Task: estimate the r²SCAN-L result for a thin (110)-oriented layer of Pt1 Si1 (≈8 Å thick, Si → Ge substitution at the outermost Si sites).
Answer: density of states within about 0.2 eV of the Fermi energy 0.457 states/eV per atom

Q: What does HISS give for a (11-20)-oriented Cd2 Mg1 Se4 Zn1 surface in P3m1, no. 156 (film thickness 10.5 Å)?
A: The computed bandgap energy is 3.0 eV.

Q: What does r²SCAN+D4 give for the (11-20) surface of Ca2LuSbO6 in R-3 (11.4 Å film)?
A: The ionization energy is 5.9 eV.

Task: estimate the HSE06 result for Ge3 La1 Os1 in I4mm, no. 107.
Answer: computed bandgap energy 0.0 eV

Q: What does r2SCAN give for phosphorus at the tellurium position (7-fold site) in Sc7 Si2 Te2 in Imm2, no. 44 (1 out of 6)?
A: The unit-cell parameter a is 3.988 Å, the lattice parameter b is 13.63 Å, the unit-cell edge length c is 8.793 Å, the mean distance between the dopant and its 7 nearest neighbours is 2.771 Å and the relative variation of the volume per atom is -1.890 %.

Task: estimate the LDA result for chernovite-(Y) (YAsO4).
Answer: formation energy -2.6 eV/atom

Task: estimate the HSE06 result for a (101)-oriented Al2 Co3 Mo1 surface in P4/mmm, no. 123 (film thickness 10.5 Å) (remark: doubtful: it includes the strain energy of another functional's geometry).
Answer: surface energy per unit area 3.0 J/m^2

Task: estimate the PBEsol result for In3GaAl4Sb7As in Pm.
Answer: mixing enthalpy with respect to Pm In3GaAl4Sb8 and Pm In3GaAl4As8 5.285 meV per atom

Task: estimate the r2SCAN result for a (11-20)-oriented Ag1 O2 Tl1 surface in R-3m, no. 166 (film thickness 3.4 Å).
Answer: surface energy per unit area 0.6 J/m^2

Task: estimate the PBEsol result for a (110)-oriented Cs2 Pt3 Te4 surface in Fmmm, no. 69 (film thickness 12.1 Å).
Answer: surface energy per unit area 0.7 J/m^2

Q: What does PBEsol give for a (110)-oriented Co1 Ti4 Zr1 surface in P4/mmm, no. 123 (film thickness 4.2 Å)?
A: The average nearest-neighbor distance is 2.522 Å, the slab thickness between the outermost nuclei is 2.091 Å and the shortest interatomic contact is 2.311 Å.

Q: What does PBEsol give for molybdenum at the chromium position in C11b Cr2Al in I4/mmm, no. 139 (dopant: Mo, 25%)?
A: The density of states within about 0.4 eV of the Fermi energy is 0.773 states/eV per atom.

Task: estimate the PBEsol result for Se substituting for Cl (site 2 of 3) in La4InCl5 in P-1 (1 in 20).
Answer: substitution energy 0.1 eV

Q: What does r2SCAN give for Pb substituting for Ag (site 2 of 2) in Ba2Ag2Se3 in P-1 (1 in 8)?
A: The substitution energy is 1.1 eV.

Task: estimate the HSE06 result for a substitutional zirconium atom in Pa in I4/mmm, no. 139 (1 out of 32) (remark: doubtful: it includes the strain energy of another functional's geometry).
Answer: substitution energy 0.3 eV

Q: What does HISS give for chalcopyrite ZnSnAs2?
A: The computed width of the largest electronic gap close to E_F is 1.128 eV and the computed occupied-unoccupied gap is 1.128 eV.
Experimentally, it has a band gap of 0.73 eV.